fcc barium by RPBE (remark: the lattice has imaginary phonons at 295 K in one or more functionals) => lattice constant a 6.532 Å